Calculated properties

formula, theory, E − E_initial [eV]
"Si: silicon with 2 O and 1 Si added, structure 555e7c", r²SCAN, -0.54
"HfO2: polar orthorhombic HfO2 with 2 Si added, and 2 Hf and 1 O removed, in charge state +2, structure 3b6a3e", PBEsol, -0.76